Simulation summary

Formula	Space group	Case	Theory	Remark	Result
Co2Pt3Cu7	Cmmm	-	GGA-PBEsol	-	E$_{form}$ -0.01 eV per atom
NbMoSe$_{4}$	-	neutral Nb vacancy in a sheet, 36-atom cell	optB88-vdW	-	average DOS within approximately ±0.4 eV of the Fermi level 0.457 states/eV per atom
CsGeBiBr$_{6}$	P312	-	PET-MAD-S 1.6 (machine-learned potential)	-	G$_{H}$ 4.10 GPa; modulus of elasticity (Hill average) 11.24 GPa; C11 21.66 GPa; C12 12.60 GPa; C13 11.67 GPa; C33 17.59 GPa
LaIrAl$_{2}$	Cmcm	(001) facet, 11.0 Å film	r2SCAN meta-GGA	-	average DOS within approximately ±0.2 eV of the Fermi level 0.567 states/eV per atom
HfFe$_{6}$Ga$_{6}$	Immm	neutral Ga vacancy (site 1 of 3), 26-atom cell	HSE06 hybrid DFT	-	average DOS within approximately ±0.4 eV of the Fermi level 0.326 states/eV per atom; spin polarisation near the Fermi level -11.14 %; net spin magnetisation per cell 29.67 Bohr magnetons; highest spin moment of any atom 2.903 Bohr magnetons
Pd$_{2}$AuCu$_{2}$	C2/m	-	GGA-PBEsol	-	Debye temperature from elastic constants 266.8 K
Ta5Mo4	I4/mmm	(100) surface, 14.5 Å film	GGA-PBEsol	-	work function φ 4.12 eV
SrAl$_{2}$As$_{2}$	P6$_{3}$/mmc	(11$\bar{2}$0) facet, 8.0 Å film	GGA-PBEsol	-	E$_{vac}$ − E$_{VBM}$ 3.67 eV
HfNiSi$_{2}$	P2$_{1}$/m	-	HSE06 hybrid DFT	-	average DOS within approximately ±0.4 eV of the Fermi level 0.189 states/eV per atom
double perovskite LiLa$_{2}$SbO$_{6}$	-	(010) facet, 5.7 Å film	HSE06 hybrid DFT	-	conduction band minimum below the vacuum level 2.35 eV
PtGeSb	P21/c	(001) surface, 8.8 Å film	GGA-PBEsol	-	avg. NN distance r$_{NN}$ 2.493 angstrom; film thickness t from the outermost nuclear positions 7.032 angstrom; min. internuclear distance 2.411 angstrom
GaAl2PAs2	Immm	(001) surface, 11.3 Å film	r2SCAN meta-GGA	-	average DOS within approximately ±0.2 eV of the Fermi level 0.238 states/eV per atom
AgP$_{2}$VS$_{6}$	-	free-standing 2D crystal	HSE06 hybrid DFT	not the ground state	E$_{form}$ -0.58 eV per atom
Al$_{3}$NiPt	P3m1	-	r2SCAN meta-GGA	-	mean atomic volume 14.8 Å^3/atom
PbSn3Te4	Cmmm	Cl substituting for Te (next to 2 Pb and 4 Sn), 1 in 16	r2SCAN meta-GGA	-	substitution energy E$_{sub}$ -0.18 eV
A15 Nb3Sn	Pm-3n	-	optB88-vdW	-	average DOS within approximately ±0.4 eV of the Fermi level 1.182 states/eV per atom